Calculated properties

F_O in a-InGaZnO4 (cooling rate 270 K/ps), host O site with Ga/Zn/In/In neighbours originally at 1.83/2.02/2.14/2.21 Å by HISS (remark: a learned potential made the glass; not checked against measurements; one site in one model; includes a lasting rearrangement of the glass) => transition level below conduction band (+1/-1) -0.45 eV
hydrolysis of the Si–N bond in the silicon nitride cluster model Si(NHSiH3)2F-NHSiH3 by water in aqueous solution, neat H₂O, associative path, 3 added explicit H₂O by LC-ωPBE-D3(BJ)/SMD//B3LYP-D4 (remark: this method missed its lab check; the change with temperature is unreliable; ωB97M-V's Si-N barriers are far below those from measured etch rates) => log10 of the Eyring rate per bond in s⁻¹ (80 °C, in pure water) 1.4, log10 of the Eyring rate per bond in s⁻¹ (160 °C, in pure water) 1.7
InGaZnO4 (space group R3m) with 6.25% Be substitution on the Zn sublattice (7.7×10²⁰ cm⁻³), crystal with separate Ga and Zn layers, neutral dopants in a periodic supercell, undoped r2SCAN lattice parameters, without SOC by TASK on r2SCAN geometries (remark: not checked against measurements) => band velocity relative to the undoped band's (corrected for the array's band folding, conduction band, at the level that one electron per dopant would reach) 0.99, spectral weight kept by the unfolded band (conduction band, at the level that one electron per dopant would reach) 99 %, share of the band on Be (conduction band, at the level that one electron per dopant would reach) 0.1 %, share of the band on the replaced atom before doping (conduction band, at the level that one electron per dopant would reach) 0.5 %
electron-attachment-induced cleavage of vapor-phase AlH2(NH3) into neutral AlH(NH3) and the atomic hydrogen anion by CCSD(T)//ωB97X-D3(BJ) (remark: not checked against measurements) => thermochemical threshold energy at 0 K 1.78 eV
reaction Rh(hfac)* → Rh* + hfac* on Rh(211), hfac: hexafluoroacetylacetonate by optB88-vdW//rev-vdW-DF2 (remark: this method puts whole depositions too far uphill) => reaction energy (each species adsorbed separately) 0.06 eV
bare (110) face of molybdenum, reaction MoOCl4 → MoOCl3* + Cl* at a full inhibitor layer of trimethoxy(propyl)silane (bound by Si(nPr)(OMe)3 → SiC5H13O2* + CH2O* + ½ H2; 2.0 per nm²), less one molecule per cell,, surface cell area 1.54 nm², p = 10 Pa by transition-state theory on r2SCAN+rVV10 (remark: not checked against measurements; an upper limit; with estimated vibrations) => log10 of the net rate per site in s⁻¹, ignoring competing reactions (250 °C) 4.2, log10 of the net rate per site in s⁻¹, ignoring competing reactions (400 °C) 4.1, log10 of the net rate per site in s⁻¹, ignoring competing reactions (550 °C) 4.1
silicon-rich hydrogenated amorphous silicon nitride (SiN:H) with 13% H (modelled as Si52N56H16), reaction Si-N + NH3 → Si-NH2 + H-N of one molecule with one Si-N bond, at one 1.78 Å bond picked as typical, with the attacked Si bonded to 3 N and 1 Si, and the leaving N to 3 Si at angles of 116° and 122° to the bond by r2SCAN+rVV10 (remark: this method missed its lab check on reaction energies; the glass is a bond-switching model; the attacked bond doesn't fully break) => free energy of reaction (each gas at 1 bar, 25 °C) 2.10 eV, free energy of reaction (each gas at 1 bar, 400 °C) 2.75 eV, free energy of reaction (each gas at 1 bar, 900 °C) 3.57 eV
a 4-layer stack of MoSe2 in AbA BaB AbA BaB stacking, sites lettered from the bottom, anions in capitals by LDA (remark: not checked against measurements; the LDA lacks long-range dispersion) => interlayer binding energy (per interface) 13.57 meV/Å²
second transition state in the aqueous cleavage of the Si-N bond of Si(NH2)2(OH)-NHSiH3 (a cluster model of silicon nitride) by NH2OH (by its O), 3 further explicit waters, etchant at 1 mol/L, associative path; at this point: H transfer by B3LYP-D4/C-PCM => Si-N distance (bond to the leaving group) 1.738 Å, magnitude of the imaginary frequency 873 cm-1
OH-terminated amorphous SiO2 (4.1 OH nm⁻²), reaction Ru(tmm)(CO)3 → Ru(tmm)(CO)2* + CO (Ru(tmm)(CO)3 = tricarbonyl(trimethylenemethane)ruthenium) at a full inhibitor layer of benzotriazole (bound by benzotriazole + OH* → C6H4N3* + H2O; 2.1 per nm²), surface cell area 1.45 nm² by r2SCAN+rVV10 (remark: not checked against measurements; one patch of a glass that a learned potential made; the slab has a lower form) => reaction energy (from the separated reactants to the adsorbed products) 1.01 eV, reaction energy (from the separated reactants to the separated products) 1.23 eV
hydroxylated monoclinic HfO2(-111), with 2.3 terminal OH and 2.3 bridging OH per nm², Hf atom (in C4H12HfN2; bonded to 2 N, and to 4 O of the surface) of the adsorbed product of the step O-H* + O-Hf(NMe2)3* → (O)2Hf(NMe2)2* + HNMe2 (earlier: Hf(NMe2)4 binds at O-H and loses NMe2 as HNMe2), coverage 0.76 per nm² by HSE06 ΔSCF on r2SCAN+rVV10 geometries (remark: not checked against measurements; the product may have lower forms; less sure for a transition metal in a compound) => core-level Hf 4f7/2 binding-energy shift (relative to Hf bonded to 4 N in gaseous Hf(NMe2)4) 0.12 eV
β-Si3N4(0001) (NH2: 6.0 nm⁻², NH: 6.0 nm⁻²), band of the antisymmetric C-H stretch of CH3 bonded to N (the 3rd highest in wavenumber of 3 such; 4 modes per cell) at the reacting site after the step N-H* + HfCp(NMe2)3 → N-Hf(C5H5)(NMe2)2* + HNMe2, 1.5 nm² surface cell by rev-vdW-DF2 (remark: such values missed their lab check in r2SCAN+rVV10; the product may have lower forms) => harmonic wavenumber (intensity-weighted mean) 2875 cm-1